DFT results

the reaction Al(C2H5)* → Al* + C2H5* on Al/Ni-terminated NiAl(110) | rev-vdW-DF2 | TS Al···C distance (bond cleavage): 3.06 angstrom | magnitude of the imaginary vibrational wavenumber at the saddle point, slab kept rigid: 33 1/cm | transition-state net Bader charge of the adsorbate: 0.05 e | ZPVE correction to the forward barrier height: -0.05 eV
reaction between the adsorbates Al(CH3CH(CH2)CH3) and H that leaves one Al adatom and surface-bound CH3CH(CH3)CH3 on RhAl(110) terminated by aluminum and rhodium | rev-vdW-DF2 | TS Al···C distance (bond cleavage): 2.18 angstrom | C···H distance in the TS geometry (bond making): 1.46 angstrom | magnitude of the imaginary vibrational wavenumber at the saddle point, slab kept rigid: 1236 1/cm | transition-state net Bader charge of the adsorbate: 0.98 e | ZPVE correction to the forward barrier height: -0.02 eV
reaction Al(CH3)3* → Al(CH3)2* + CH3* on Al-terminated θ-CuAl2(001) precovered with 1.6 dmap per nm², 1.83 nm² cell, dmap: 1-dimethylamino-2-propoxide | rev-vdW-DF2 (remark: the layer rearranges into a higher form than its reference, and a lower one may exist) | TS Al···C distance (bond cleavage): 2.49 angstrom | magnitude of the imaginary vibrational wavenumber at the saddle point, slab kept rigid: 67 1/cm | transition-state net Bader charge of the adsorbate: -0.44 e | ZPVE correction to the forward barrier height: -0.02 eV
the reaction Al(acac)Cl2* → AlCl2* + acac* on Al/Sc-terminated Al3Sc(111), acac: acetylacetonate | rev-vdW-DF2 | TS Al···C distance (bond cleavage): 2.87 angstrom | magnitude of the imaginary vibrational wavenumber at the saddle point, slab kept rigid: 197 1/cm | transition-state net Bader charge of the adsorbate: -2.20 e | ZPVE correction to the forward barrier height: -0.04 eV